First-principles data

NdCoGe2 (Cmcm) | r²SCAN | NN Co–Ge separation: 2.28 Å | NN Nd–Ge separation: 3.15 Å
Cu2AgGa8 (C2/m) | r²SCAN | NN Cu–Ga separation: 2.43 Å | NN Cu–Ag separation: 2.61 Å
GaBF4 (Pnma) | r²SCAN | NN B–F separation: 1.39 Å | NN Ga–F separation: 2.52 Å
Er3Cu3Sb4 (I-43d) | r²SCAN | NN Cu–Sb separation: 2.63 Å | NN Er–Cu separation: 2.91 Å
BaTiSe2S (P4/mmm) | r2SCAN+rVV10 | NN Ti–S separation: 2.37 Å | NN Ti–Se separation: 2.54 Å | NN Ba–Se separation: 3.47 Å
C12H19Cl3O2 (P21) | r2SCAN+rVV10 | NN C–H separation: 1.09 Å | NN C–O separation: 1.20 Å | shortest C–C distance: 1.51 Å | NN C–Cl separation: 1.77 Å
Gd3AlC (Pm-3m) | r²SCAN | NN Gd–C separation: 2.47 Å | NN Gd–Al separation: 3.50 Å
YPd3Si (P4mm) | r²SCAN | NN Pd–Si separation: 2.29 Å | NN Y–Pd separation: 2.98 Å